Calculated properties

With r2SCAN+rVV10, we obtain for hexagonal Ta5N6(0001) on top of trigonal La2O3(0001) (remark: this method failed a lab check: work of separation) an ideal work of separation (W_sep) of 1.54 J/m². With r2SCAN+rVV10, we obtain for cubic Sc4C3(100) on top of orthorhombic Ag2BaSnSe4(001) an ideal work of separation (W_sep) of 1.88 J/m², a minimum distance across the interface d_min of 2.24 Å and an interface dipole of -0.761 eV. Calculations on rock-salt MgO(100) on top of cubic BaZrO3(100) with r2SCAN+rVV10 yield an ideal work of separation (W_sep) of 2.09 J/m², a minimum distance across the interface d_min of 2.18 Å and an interface dipole of 0.140 eV. With r2SCAN+rVV10, we obtain for rhombohedral Bi3Se4(0001) on top of cubic LuMg(110) an ideal work of separation (W_sep) of 2.85 J/m², a minimum distance across the interface d_min of 2.49 Å and a contact potential difference Φ(Bi3Se4) − Φ(LuMg) of 0.601 eV. With r2SCAN+rVV10, we obtain for I4/mmm Sr2ZnN2(110) on P21/m TiS3(001) an ideal work of separation (W_sep) of 0.595 J/m², a minimum distance across the interface d_min of 3.13 Å and an interface dipole of -1.84 eV. With r2SCAN+rVV10, we obtain for P2/c GdTaO4(001) on Pm-3m SrTiO3(110) an ideal work of separation (W_sep) of 1.74 J/m², a minimum distance across the interface d_min of 2.06 Å and an interface dipole of 0.674 eV. With r2SCAN+rVV10, we obtain for monoclinic HfSe3(001) on top of cubic Bi2Sn2O7(110) an ideal work of separation (W_sep) of 0.260 J/m², a minimum distance across the interface d_min of 3.03 Å and an interface dipole of -0.515 eV. Calculations on 1T-PtTe2(0001) on top of monoclinic GeS2(001) with r2SCAN+rVV10 (remark: this method failed a lab check: work of separation) yield an ideal work of separation (W_sep) of 0.238 J/m². With r2SCAN+rVV10, we obtain for tetragonal YSi2(001) on top of β-W(100) an ideal work of separation (W_sep) of 4.06 J/m², a minimum distance across the interface d_min of 2.38 Å and a contact potential difference Φ(YSi2) − Φ(W) of -0.591 eV. With r2SCAN+rVV10, we obtain for Fm-3m Pt(111) on R-3m MgB9N(0001) (remark: this method failed a lab check: work of separation) an ideal work of separation (W_sep) of 4.74 J/m². With r2SCAN+rVV10, we obtain for face-centered cubic Ag(111) on top of rhombohedral AlF3(10-11), coincidence cell 3 (remark: this method failed a lab check: work of separation) an ideal work of separation (W_sep) of 0.257 J/m². With r2SCAN+rVV10, we obtain for monoclinic MoO2(010) on top of orthorhombic ScSi(001) an ideal work of separation (W_sep) of 2.27 J/m², a minimum distance across the interface d_min of 1.72 Å and a contact potential difference Φ(MoO2) − Φ(ScSi) of 1.02 eV.